Simulation summary

FeRh$_3$Al$_2$(101) (#123), 8.4 Å thin film | DFT-PBEsol | workfunction: 4.22 eV
AgCu$_7$ (#139) | DFT (r2SCAN) | cell parameter a: 3.673 Å | cell parameter along the c axis: 14.45 Å | D$_{calc}$: 9.414 g cm⁻³ | ⟨d$_{NN}$⟩: 2.532 Å | shortest nearest-neighbor distance: 2.511 Å
Ti6ZnSn (Pm-3) | OFR2 | DOS within ~0.4 eV of E$_F$: 1.340 states/eV per atom
HfSSe (#1), As$_\text{Se}$ center (site 1 of 5), 1-in-10 replacement | HSE06+D3(BJ) (remark: doubtful: the moment doesn't fit the electron count, so bands are partly filled on this k-mesh) | computed maximum bandgap in the neighbourhood of the Fermi energy: 0.684 eV | computed energy separation between the highest filled and lowest empty states: 0.000 eV | M$_{tot}$ per cell: 0.500 μ_B | largest local magnetic moment (spin contribution): 0.135 μ_B